DFT results

Compound	Space group	Case	Method	Remark	Result
As3 Au4 P1 Sr4	Imm2	(001)-plane biaxial strain: -1.5%	r2SCAN meta-GGA	-	lowest Γ-point phonon frequency excluding acoustic modes (imaginary reported as negative) 27.54 cm-1
Ga1 In1 N4 Sc2	P2/m	-	r2SCAN meta-GGA	without LO-TO splitting	maximum zone-center phonon frequency (no LO-TO splitting) 665 cm-1
BaMnGa2Ge	P4/mmm	+2.4% biaxial strain in the (100) plane, other dimensions held	revTPSS	-	electronic density of states near the Fermi level (within about 0.2 eV) 0.454 states/eV per atom
Ca1 S4 Sr3	Cmmm	-	DFT-LDA	-	mean atomic volume 24.9 A^3/atom
C3 Ge1 Si4	P4̄3m	at 3 GPa	HSEsol	-	calculated bandgap energy 0.00 eV
CaMgLaAg	P4mm	-	r2SCAN meta-GGA	-	c-axis resistivity–mean free path product 38.50 10⁻¹⁶ Ω m²
LaYRuPd	F-43m	-	r2SCAN meta-GGA	-	D_calc 8.239 g/cc; mean nearest-neighbour distance 3.054 Å; a 7.053 Å; mean Ru-site bond distance (CN = 8) 3.054 Å
chalcopyrite ZnSiP₂	I4̄2d	(001)-plane biaxial strain: +1%	DFT (PBEsol)	-	strain energy Es 1.424 meV atom⁻¹; mean in-plane stress (negative in compression) 1.366 GPa
Bi2 Cs1 Li4 Rb1	Pmm2	-	TASK	-	calculated bandgap energy 2.07 eV
Fe5 Ga2 Ni1	I4/mmm	(100)-plane biaxial strain: -2%	DFT (PBEsol)	-	electronic density of states near the Fermi level (within about 0.2 eV) 0.786 states/eV per atom; spin polarization P close to the Fermi level -27.88 %; largest single-site spin moment (m_max) 2.318 μ_B; strain energy Es 12.16 meV atom⁻¹; mean in-plane stress (negative in compression) -8.561 GPa
Tl2PdHgBr6	C2/m	-	r²SCAN+SOC	-	mean atomic volume 33.2 A^3/atom
F4 Hf1	Fdd2	-	DFT (PBEsol)	-	lowest Γ-point phonon frequency excluding acoustic modes (imaginary reported as negative) 76.50 cm-1; mean high-frequency relative permittivity 2.272; directionally averaged long-wavelength refractive index 1.507